Ni-diopside (CaNiSi2O6), (110) face, on: cation by DFT-r2SCAN (remark: with the H2O and NH3 split) => adsorption energy difference (H2O minus NH3) at a metal or metalloid cation site -0.73 eV
Al4 O8 Sn1(10-1) surface (P-1, #2), on: cation by DFT-r2SCAN (remark: with the H2O and NH3 split) => adsorption energy difference (H2O minus NH3) at a metal or metalloid cation site -0.39 eV